{"compound": "Si2Cl6(ads) on a-HfO2, OH site density 6.7 /nm²", "system": "intact molecule, surface coverage 0.84 nm^-2", "method": "HSE06-D3//r2SCAN+rVV10", "remark": "not checked against measurements; one small patch, and a learned potential made the glass; at best metastable, as a reacted form is lower in r2SCAN+rVV10", "adsorption energy (negative if bound) [eV]": -1.98}
{"compound": "surface step CoCl2* + SiI3* → CoCl* + SiClI3* on the silicon-terminated (111) face of CoSi2", "method": "optB88-vdW//rev-vdW-DF2", "remark": "this method puts whole depositions too far uphill", "reaction energy (each species adsorbed separately) [eV]": 0.78}
{"compound": "amorphous Al2O3 film surface with an areal OH density of 7.2/nm²", "system": "MoOCl4 adsorbed on a full inhibitor layer of acetic acid (bound by AcOH + OH* → C2H3O2* + H2O; 5.4 per nm²), less one molecule per cell,, cell footprint 1.11 nm²", "method": "r2SCAN+rVV10", "remark": "one patch of a glass that a learned potential made; the reference layer relaxed to a lower form; the slab has a lower form", "shortest distance from the molecule's Mo to an inhibitor's O [Å]": 2.25, "height of the precursor's Mo above the undisturbed layer's top heavy atom [Å]": 0.0, "net Bader charge of the adsorbed molecule [e]": -0.07}
{"compound": "Ru(0001), with a full layer of H in fcc hollows", "system": "C atom (in C3H7O; bonded to H, O and 2 C) of reacted acetone (turned into C3H7O (with H from the slab, on Ru)), coverage 0.99 per nm²", "method": "r2SCAN ΔSCF on r2SCAN+rVV10 geometries", "remark": "other products may be lower", "core-level C 1s binding energy (from the Fermi level, calibrated to one measured line) [eV]": 286.12}
{"compound": "amorphous In-Zn oxide (In:Zn = 2:1)", "system": "96 O atoms, defect-free, quenched sample 2", "method": "DFT (r2SCAN)", "remark": "not checked against measurements; a learned potential made the glass", "mean initial-state O 1s binding-energy shift (of the 9 bonded to 2 In and 1 Zn, relative to the mean of all) [eV]": -0.35, "mean initial-state O 1s binding-energy shift (of the 16 bonded to 2 In and 2 Zn, relative to the mean of all) [eV]": 0.06, "mean initial-state O 1s binding-energy shift (of the 8 bonded to 3 In, relative to the mean of all) [eV]": -0.21, "mean initial-state O 1s binding-energy shift (of the 31 bonded to 3 In and 1 Zn, relative to the mean of all) [eV]": 0.14, "mean initial-state O 1s binding-energy shift (of the 21 bonded to 4 In, relative to the mean of all) [eV]": 0.06, "mean initial-state O 1s binding-energy shift (of the 3 bonded to 1 In and 2 Zn, relative to the mean of all) [eV]": -0.57}
{"compound": "amorphous Ga2O3", "system": "O atom (bonded to 3 Ga at 1.87 to 1.99 Å), defect-free, quenched sample 3", "method": "r2SCAN with semicore states", "remark": "such values missed their lab check; a learned potential made the glass", "quadrupole coupling C_Q of ¹⁷O [MHz]": 4.61}
{"compound": "TiCl4* → TiCl3* + Cl* step on the Al-terminated γ-TiAl(110) slab", "method": "RPBE//rev-vdW-DF2", "activation barrier from the adsorbed reactant [eV]": 0.47, "energy of the transition state relative to the gas-phase reactant [eV]": -0.81}
{"compound": "c-BN", "system": "substitutional C impurity at the B site (CB), charge state +1, free-carrier scattering neglected, defect concentration 1 × 10²⁰ cm⁻³, T = 300 K, RTA", "method": "PBEsol (partly with r2SCAN force constants) + T-matrix and Boltzmann transport", "remark": "the same calculation in r2SCAN missed its lab check on dopants that give free carriers; the defect's scattering is probably a little low", "phonon frequency (below which 50% of the heat is carried) [THz]": 10, "phonon mean free path (below which 50% of the heat is carried) [nm]": 320}
{"compound": "reaction (MeCp)* → cyclo[C(CH2)CHCHCHCH]* + H* on Rh(111)", "method": "harmonic transition-state theory on r2SCAN+rVV10//rev-vdW-DF2", "remark": "the same calculation in rev-vdW-DF2 missed its lab check on barriers; the slab's lower magnetic state isn't used", "log10 of the forward rate constant in s⁻¹ (200 °C)": 10.7, "log10 of the forward rate constant in s⁻¹ (300 °C)": 11.2, "log10 of the forward rate constant in s⁻¹ (400 °C)": 11.5, "log10 of the backward rate constant in s⁻¹ (300 °C, per site at unit coverages)": 6.1}
{"compound": "a-Ga-Zn-O (cation ratio Ga:Zn = 1:1)", "system": "Zn atom (neighbours O at 1.92, 1.93, 1.97 and 2.02 Å; nearest metal Ga at 2.93 Å; 4.9 Å from the defect) at an O vacancy holding one H (charge 0; as H on metal; the missing O was bonded to 2 Ga and 1 Zn; nearest metals Ga at 1.9 Å, Ga at 1.9 Å, Zn at 2.0 Å, Ga at 3.6 Å and Ga at 3.6 Å)", "method": "LAK on r2SCAN geometries", "remark": "a learned potential made the glass; it may ionize in a larger cell; this form is never the stable one in HSE06", "net s spin on the atom (in its PAW sphere) [electrons]": 0.003, "net p spin on the atom (in its PAW sphere) [electrons]": 0.003, "net d spin on the atom (in its PAW sphere) [electrons]": 0.002}
{"compound": "Mo", "space_group": "Im-3m", "system": "adsorbed atomic H on the (110) surface, unreconstructed, with the step along [1-11], on the vicinal (5 4 -1) surface with terraces 11.5 Å wide, one H per 8.1 Å of step, with H in the terrace's middle, bonded to 2 Mo of the terrace", "method": "DFT (PBEsol)", "remark": "not checked against measurements; on a coarse k-mesh; may be a saddle", "energy above its best site in the terrace's middle [eV]": 0.16}
{"compound": "bare monoclinic ZrO2(-111)", "system": "surface Zr atom (bonded to 6 O; 1.4 Å below the surface's top heavy atom; one of 9 alike)", "method": "r2SCAN on r2SCAN+rVV10 geometries", "Bader charge of Zr (ground state) [e]": 2.62, "Bader charge of Zr (with the core hole, counting its charge) [e]": 2.66, "range of the initial-state Zr 3d5/2 shifts over the like atoms (highest less lowest) [eV]": 0.35}
{"compound": "amorphous SiOCN with 11% H (modelled as Si40O40N18C10H14)", "system": "reaction Si-N + HF → Si-F + H-N of one molecule with one Si-N bond, at one 1.72 Å bond picked as typical, with the attacked Si bonded to 2 O and 2 N, and the leaving N to 3 Si at angles of 118° and 118° to the bond", "method": "r2SCAN on r2SCAN+rVV10 geometries", "remark": "not checked against measurements; the glass is a bond-switching model", "energy of the molecule beside the bond before it reacts (relative to the free gas and the empty glass) [eV]": -0.16}
{"compound": "Si(nPr)Cl3 adsorbed on bare monoclinic WO3(001)", "system": "coverage 0.92 per nm², intact", "method": "RPBE-D3//r2SCAN+rVV10", "remark": "not checked against measurements; at best metastable, as a reacted form is lower in r2SCAN+rVV10", "adsorption energy (negative if bound) [eV]": -0.76}
{"compound": "second transition state in the aqueous cleavage of the Si-O bond of SiF3-OSi(OH)3 (a cluster model of SiO2) by HF with HCl", "system": "3 further explicit waters, etchant at 1 mol/L, its parts already together, associative path; at this point: Si-O forms and H transfer", "method": "ωB97M-V/SMD//B3LYP-D4", "Si-O Wiberg bond order (bond to the leaving group)": 0.57, "intrinsic atomic orbital charge on the central Si [e]": 2.04, "intrinsic atomic orbital charge on the leaving O [e]": -0.99, "Si-O Wiberg bond order (forming bond)": 0.07}
{"compound": "H atom elimination from AlH3 upon gas-phase electron capture to leave the AlH2⁻ anion", "method": "r2SCAN-D4//ωB97X-D3(BJ)", "remark": "not checked against measurements", "thermochemical threshold energy at 0 K [eV]": 2.48}